Calculations on grain boundary diffusion of Pt along the Σ5 (210)[001] symmetric tilt grain boundary in fcc Cu with RPBE (remark: the same calculation in r2SCAN missed its lab check) yield a migration barrier of the Pt_Cu–V_Cu complex in the [001] direction of 0.60 eV, a migration barrier of the Pt_Cu–V_Cu complex in the [12̄0] direction of 0.66 eV, an Em^[001] (Pt interstitial/interstitialcy) of 0.94 eV and an Em^[12̄0] (Pt interstitial/interstitialcy) of 1.26 eV.